Task: estimate the PBEsol ΔSCF on r2SCAN+rVV10 geometries result for a surface Ru atom (bonded to O and 9 Ru, and to F of the adsorbate; 1.2 Å below the adsorbate-free surface's top heavy atom; one of 3 alike) beside reacted NF3 (split into FN (on Ru) and 2 × F (on Ru)) on (2×2)-O/Ru(0001) (0.25 ML, hcp hollow) (areal coverage of 0.99 per square nanometer) (remark: its lab check passed, but had no case like this; other products may be lower).
Answer: EB(Ru 3d5/2) (EF = 0, calibrated to one experimental line) 280.23 eV and Ru 3d5/2 CLS relative to the substrate component 0.24 eV